Simulation summary

zinc-blende InAs (F-43m), P substituting for In, 1 in 16 by r²SCAN -> energy of substitution 2.6 eV
Y3Ge2 (P4/mbm), (101) surface, 5.5 Å film by AM05 (remark: doubtful: it includes the strain energy of another functional's geometry) -> surface energy γ 1.6 J/m²
B1 PuTe by PBEsol -> DOS near EF (about ±0.2 eV) 4.008 states/eV per atom, mean carrier speed at the Fermi energy 0.639 10⁵ m/s, spin polarisation in the vicinity of the Fermi level 94.25 %, maximum atom-resolved spin moment 5.233 Bohr magnetons
Sc3Cu4Si2 (P-62m) by r²SCAN -> DOS near EF (about ±0.4 eV) 0.487 states/eV per atom